Calculated properties

Ru(0001)-(2×2) with 0.25 ML of O in hcp sites, surface Ru atom (bonded to 9 Ru, and to N of the adsorbate; 1.1 Å below the adsorbate-free surface's top heavy atom) beside intact adsorbed SiH3(NMe2), θ = 0.99 nm⁻² | r2SCAN ΔSCF on r2SCAN+rVV10 geometries (remark: its lab check passed, but had no case like this; at best metastable, as a reacted form is lower) | Fermi-referenced Ru 3d5/2 XPS binding energy calibrated to a single measured peak 279.62 eV | Ru 3d5/2 chemical shift referenced to the substrate's own Ru 3d5/2 line -0.38 eV | Ru 3d5/2 BE shift from the substrate line (initial-state part only) -0.33 eV | final-state component of the Ru 3d5/2 CLS (referenced to the substrate line) -0.05 eV
alpha-Al2O3 in R-3c, La on Al's site next to interstitial H, charge -1, atom: Al with 6 O at 1.74 to 2.14 Å, 3.4 Å from the defect | r2SCAN meta-GGA | ground-state Bader charge of Al 2.50 e | change in Al Bader charge relative to the perfect crystal -0.01 e